Computed values

HISS predicts that the (010) surface of cesium selenide (Cs<sub>2</sub>Se) (space group Fdd2, No. 43) (d<sub>slab</sub> = 14.4 Å) has an ionization potential of 3.20 eV.

vdW-DF-C09 gives a (010) thin film of Ge<sub>3</sub>O<sub>4</sub> (t ≈ 12 Å, outermost O atoms replaced with S) an ionization potential of 4.81 eV.

LDA gives In<sub>4</sub>P<sub>3</sub>Sb(11-20) surface (space group R3m, No. 160) (d<sub>slab</sub> = 6.4 Å) an ionization potential of 5.24 eV.

r²SCAN predicts that the (110) surface of NaAgC2 (space group P4/mmm) (15.8 Å film) has an ionization potential of 5.29 eV.

PBEsol predicts that the (101) surface of SrGaAlS4 (space group P4/nbm) (9.2 Å film) has an ionization potential of 6.01 eV.

r²SCAN+rVV10 predicts that AlB<sub>5</sub>N<sub>6</sub>(100) surface (space group C2, No. 5) (d<sub>slab</sub> = 4.0 Å) has an ionization potential of 6.73 eV.

r²SCAN gives CsHSe(11-20) surface (space group R3m, No. 160) (d<sub>slab</sub> = 14.0 Å) an ionization potential of 4.54 eV.

HSE06 gives Cs<sub>2</sub>RbMnO<sub>4</sub>(100) surface (space group Imm2, No. 44) (d<sub>slab</sub> = 9.4 Å) an ionization potential of 4.41 eV.

HSE06 gives the (101) surface of CaCl2 (space group P42/mnm) (10.4 Å film) an ionization potential of 8.13 eV.

r²SCAN+D3(BJ)-ATM gives the (11-20) surface of KLiS (space group P63/mmc) (4.2 Å film) an ionization potential of 3.74 eV.

r²SCAN predicts that LiGaPb<sub>2</sub>O<sub>6</sub>(10-10) surface (space group P-31m, No. 162) (d<sub>slab</sub> = 18.7 Å) has an ionization potential of 6.59 eV.

HSE06+D3(BJ) gives a sheet of orthorhombic CuGeO3 (space group Pmma) (2 layers) (remark: not the ground state) an ionization potential of 8.05 eV.

r²SCAN+D3(BJ) predicts that a 2D slab of WSTe (space group Pm, No. 6) (2-layer-thick film) has an ionization potential of 4.99 eV.

r²SCAN predicts that CaCuAs(11-20) surface (space group P-6m2, No. 187) (d<sub>slab</sub> = 4.1 Å) has an ionization potential of 3.40 eV.

LDA gives Ca<sub>2</sub>CdO<sub>3</sub>(10-10) surface (space group P-3m1, No. 164) (d<sub>slab</sub> = 8.8 Å) an ionization potential of 3.54 eV.

N12 predicts that indium vanadate-V(001) surface (d<sub>slab</sub> = 9.8 Å) has an ionization potential of 6.73 eV.

optB88-vdW predicts that the (010) surface of Ge3SiC (space group Cm) (5.5 Å film) has an ionization potential of 4.77 eV.

HISS+SOC gives the (11-20) surface of In4AlN3P2 (space group R3m) (3.7 Å film) (remark: doubtful: this k-mesh is coarse for a metal) an ionization potential of 6.18 eV.

PBEsol predicts that the (010) surface of silicon (Si) (space group P2<sub>1</sub>/m, No. 11) (H-terminated 5.8 Å slab) has an ionization potential of 5.27 eV.

r²SCAN predicts that GaAl<sub>4</sub>AsSb<sub>4</sub>(11-20) surface (space group R3m, No. 160) (d<sub>slab</sub> = 8.6 Å) has an ionization potential of 5.14 eV.

r²SCAN gives CdHg<sub>2</sub>Zn<sub>2</sub>Se<sub>5</sub>(010) surface (space group Imm2, No. 44) (d<sub>slab</sub> = 8.3 Å) an ionization potential of 5.63 eV.

HSEsol predicts that Cs<sub>2</sub>GeI<sub>4</sub>(100) surface (space group I4/mmm, No. 139) (d<sub>slab</sub> = 8.7 Å) has an ionization potential of 5.14 eV.

PBEsol predicts that the (100) surface of aluminum antimonide (AlSb) (space group P4<sub>2</sub>/mnm, No. 136) (d<sub>slab</sub> = 7.5 Å) has an ionization potential of 4.65 eV. Measurements on AlSb (phase not stated) find an ionisation energy of 5.22 eV (photothreshold).

r²SCAN gives the (001) surface of gallium vanadate (GaVO<sub>4</sub>) (space group C2/m, No. 12) (d<sub>slab</sub> = 18.6 Å) an ionization potential of 7.25 eV.